PBEsol+DMFT gives Sr2PdGa3 (space group P-6m2) a largest lasting magnetic moment of any d shell in the paramagnetic regime of 0.007 μB and a max. instantaneous d moment of 0.612 μB.

PBEsol+DMFT gives a Bi atom occupying a Se lattice site in monoclinic Ta₂CrS₅Se (space group Cm) (1 in 4) a largest lasting magnetic moment of any d shell in the paramagnetic regime of 2.545 μB and a max. instantaneous d moment of 2.964 μB.